| crystal | space group | case | method | result |
|---|---|---|---|---|
| AgMnSbO4F2 | P21/c | - | r2SCAN+U+rVV10 | density 5.95 g/cm³; energy above competing phases 15 meV/atom |
| CaCrO₃ | P4/mbm, no. 127 | - | r2SCAN+U | volume 11 Å³ per atom |
| Na₂Ni₃TiO₆ | C2/m, no. 12 | - | r2SCAN | largest atomic moment 1.60 μB; magnetisation 0.00 T; lead of parallel spins over the best other order -53 meV per magnetic atom |
| LiSi2N3 | Cc | (110) surface | r2SCAN | surface energy 2.4 J/m² |
| Pr2B4O8ICl | P-1 | - | r2SCAN+rVV10 | bulk modulus 78 GPa |
| Dy2Mn3Si5 | P4/mnc | - | r2SCAN | bulk modulus 108 GPa |
| ordered In₀.₂₅Al₀.₇₅N | P6₃mc, no. 186 | - | r2SCAN | computed least direct gap 3.18 eV |
| NiRh₂Sb₃ | P6̄m2, no. 187 | - | r2SCAN+rVV10 | density 9.53 g/cm³; energy above competing phases 10 meV/atom; cohesive energy 4.59 eV/atom; states at Fermi level 0.45 per eV per atom |
| Cu₂AgP₂ | P2₁/c, no. 14 | - | r2SCAN+rVV10 | net magnetic moment 0.0 μB per atom |
| Mn₅Si₃B | P6₃/mcm, no. 193 | - | r2SCAN | shear modulus 110 GPa; Young's modulus 269 GPa |
| Ti12Mn12C5 | F-43m | no spin | r2SCAN | formation energy -0.2 eV per atom |
| Mg₃W₅Ag₂ | P4/nmm, no. 129 | - | r2SCAN | density 11.56 g/cm³; energy above competing phases 50 meV/atom; cohesive energy 5.11 eV/atom; states at Fermi level 0.35 per eV per atom |
| Zr₃NbWMoB₂N₄ | Amm2, no. 38 | - | r2SCAN | bulk modulus 293 GPa |
| Cu₅InTe₄ | Cm, no. 8 | - | r2SCAN+rVV10 | formation energy -0.1 eV per atom |
| Nb₁₃V₂O₁₅ | P4/mmm, no. 123 | double counting: following, bands: r2scan, kelvin: 600 | r2SCAN+DMFT at 600 K, paramagnetic | paramagnet's gap by DMFT 0.0 eV; lasting local moment by DMFT 1.81 μB; instantaneous local moment by DMFT 2.35 μB |
| GdIrO3 | Imma | - | r2SCAN | density 9.99 g/cm³; energy above competing phases 162 meV/atom; cohesive energy 6.08 eV/atom; states at Fermi level 0.25 per eV per atom |
| NbC₆ | R3̄m, no. 166 | double counting: fixed, bands: pbesol, kelvin: 600 | PBEsol+DMFT at 600 K with a fixed double counting | magnetic ions' share of the states at the poorer edge of the gap by DMFT, taken as 0 if there is no gap or a wide band sets it 0.00 % |
| FeCoRhSbAs₄ | P6₃mc, no. 186 | - | r2SCAN+rVV10 | density 7.29 g/cm³; energy above competing phases 334 meV/atom; cohesive energy 3.88 eV/atom; states at Fermi level 0.46 per eV per atom |
| ZrMoN2 | P63/mmc | - | r2SCAN | density 8.13 g/cm³; cohesive energy 6.24 eV/atom; states at Fermi level 0.232 per eV per atom |
| MgAl₂GeO₆ | R3̄, no. 148 | - | r2SCAN | shear modulus 126 GPa; Young's modulus 317 GPa |
| Lu2Co3Ru | P63/mmc | (10-13) surface | r2SCAN | surface energy 1.9 J/m² |
| Bi₂PoTeSe | R3̄m, no. 166 | start: HSE06 | G₀W₀@HSE06 with spin-orbit coupling | margin of the class by G0W0 0.05 eV; inversion energy by G0W0 (negative if inverted) -1.35 eV; lasting inversion energy by G0W0 -0.05 eV |
| RuIr₃ | P6₃/mmc, no. 194 | - | r2SCAN | formation energy 0.0 eV per atom |
| Ag₂PtMoTe₆ | P3, no. 143 | - | r2SCAN+rVV10 | formation energy -0.2 eV per atom |